Calculated properties

Compound	System	Method	Remark	Binding energy Eb vs. H_i located 7.9 Å into the Si (EF at the Si CBM, positive = bound) [eV]
a Si vacancy with added H near the interface of HfO2 on Si(001)	3.1 Å into the Si from interface 1, the upper (001) face of Si against HfO2	HSE06 hybrid DFT	one site in one model; not checked against measurements	1.95